Calculated properties

## Pt4AgCu5, (101) film, about 8 Å thick ({501} on the underlying tetragonal axes)
DFT-r2SCAN results
density of states within about 0.2 eV of the Fermi energy: 0.662 states/eV per atom

## WPd2 (space group Immm)
DFT-r2SCAN results
density of states within about 0.2 eV of the Fermi energy: 0.544 states/eV per atom
mean magnitude of the group velocity on the Fermi surface: 5.213 10⁵ m/s

## Ni2HfGe2 (space group P4/nmm), (100) surface plane, 5.6 Å film
DFT-r2SCAN results
density of states within about 0.2 eV of the Fermi energy: 0.665 states/eV per atom

## ScPd2In7 (space group I4/mmm)
DFT-PBEsol results
density of states within about 0.2 eV of the Fermi energy: 0.320 states/eV per atom
Hill shear modulus: 31.79 GPa
Hill Young's modulus E_H: 84.22 GPa
elastic constant C11: 126.1 GPa
elastic constant C12: 44.54 GPa
elastic constant C13: 64.52 GPa

## MgPtIn, (110) film, about 11 Å thick, with Pb for the outermost In
DFT-r2SCAN results
density of states within about 0.2 eV of the Fermi energy: 0.463 states/eV per atom

## Nb6Mo5Rh (space group Immm), (001) surface plane, 20.3 Å film
HSE12 results
density of states within about 0.2 eV of the Fermi energy: 0.498 states/eV per atom

## BaIr2Sn2 (space group Fddd), (010) surface plane, 11.5 Å film
r2SCAN+D3(BJ) results
density of states within about 0.2 eV of the Fermi energy: 0.465 states/eV per atom

## Ca3MgIn4 (space group P4/mmm), (110) surface plane, 5.3 Å film
DFT-HSE06 results
remark: doubtful: the cells may differ in a second way, such as a distortion that only some of them made, so their differences needn't come from the stated change
density of states within about 0.2 eV of the Fermi energy: 0.407 states/eV per atom

## NbNiAs (space group Pnma), (001) surface plane, 14.4 Å film
DFT-r2SCAN results
density of states within about 0.2 eV of the Fermi energy: 0.508 states/eV per atom

## MoSi2-type Ti2Pd, (101) surface plane, 11.8 Å film
mBEEF results
density of states within about 0.2 eV of the Fermi energy: 0.933 states/eV per atom

## SrPtGa (space group P-6m2)
DFT-PBEsol results
density of states within about 0.2 eV of the Fermi energy: 0.568 states/eV per atom
mean magnitude of the group velocity on the Fermi surface: 5.787 10⁵ m/s
Hill shear modulus: 19.32 GPa
Hill Young's modulus E_H: 52.90 GPa
elastic constant C11: 126.2 GPa
elastic constant C12: 100.0 GPa

## RuPt (space group P4/mmm), (110) surface plane, 7.6 Å film
DFT-PBEsol results
density of states within about 0.2 eV of the Fermi energy: 1.549 states/eV per atom

## ScHf4Zn5 (space group P4/mmm)
DFT-PBEsol results
density of states within about 0.2 eV of the Fermi energy: 0.525 states/eV per atom

## WMo2O6 (space group P42/mnm), (100) surface plane, 4.9 Å film
GAM results
density of states within about 0.2 eV of the Fermi energy: 0.549 states/eV per atom

## Sc3RuGa2Al3 (space group P-62m)
DFT-r2SCAN results
density of states within about 0.2 eV of the Fermi energy: 0.504 states/eV per atom

## Au2Ga2Sn (space group P63/mmc)
OFR2 results
density of states within about 0.2 eV of the Fermi energy: 0.340 states/eV per atom

## Ca2Mg4Zn (space group R-3m), (0001) surface plane, 7.4 Å film
DFT-HSE06 results
remark: doubtful
density of states within about 0.2 eV of the Fermi energy: 0.454 states/eV per atom

## AuSnSb (space group P213), (001) surface plane, 6.6 Å film
r2SCAN+SOC results
remark: doubtful: the cells may differ in a second way, such as a distortion that only some of them made, so their differences needn't come from the stated change
density of states within about 0.2 eV of the Fermi energy: 0.263 states/eV per atom

## Ti2TaMn (space group P4/mmm), (110) surface plane, 4.2 Å film
rev-vdW-DF2 results
density of states within about 0.2 eV of the Fermi energy: 1.278 states/eV per atom

## BaSrPt (space group P3m1), (11-20) surface plane, 6.6 Å film
r2SCAN+D3(BJ) results
density of states within about 0.2 eV of the Fermi energy: 0.381 states/eV per atom

## IrSn4, (100) film, about 13 Å thick, with Pb for the outermost Sn
DFT-PBEsol results
remark: doubtful
density of states within about 0.2 eV of the Fermi energy: 0.575 states/eV per atom

## BaRuIrGe2 (space group I-4m2), (100) surface, 17.1 Å film
vdW-DF2 results
density of states within about 0.2 eV of the Fermi energy: 0.476 states/eV per atom

## PtSeTe (space group P21/m)
mBEEF results
density of states within about 0.2 eV of the Fermi energy: 0.315 states/eV per atom

## LaZnNiGe2 (space group I-4m2)
vdW-DF2 results
density of states within about 0.2 eV of the Fermi energy: 0.307 states/eV per atom

## LaRu2NiGa4 (space group R-3m), (10-10) surface plane, 6.0 Å film
DFT-PBEsol results
density of states within about 0.2 eV of the Fermi energy: 0.703 states/eV per atom

## Pt2STe3 (space group C2/m), two-dimensional (2D) nanosheet, 2 layers
rVV10 results
density of states within about 0.2 eV of the Fermi energy: 0.164 states/eV per atom

## Zr4NbPd3, slab cut parallel to the (110) plane, about 7 Å thick, with Ni for the outermost Pd
HISS+SOC results
density of states within about 0.2 eV of the Fermi energy: 0.848 states/eV per atom

## CrRh (space group Cmmm)
mBEEF results
density of states within about 0.2 eV of the Fermi energy: 0.980 states/eV per atom
mean magnitude of the group velocity on the Fermi surface: 2.828 10⁵ m/s

## La6GaSb2 (space group P-62m), (10-10) surface plane, 22.1 Å film
DFT-r2SCAN results
density of states within about 0.2 eV of the Fermi energy: 1.280 states/eV per atom

## Pt2GeBi (space group Pbcm), (100) surface, 7.8 Å film
DFT-HSE06 results
density of states within about 0.2 eV of the Fermi energy: 0.467 states/eV per atom

## CuAl4 (space group R-3m), (10-11) surface, 4.9 Å film
DFT-HSE06 results
remark: doubtful
density of states within about 0.2 eV of the Fermi energy: 0.248 states/eV per atom

## Sc2Mo2C3 (space group C2/m)
TASK results
density of states within about 0.2 eV of the Fermi energy: 0.326 states/eV per atom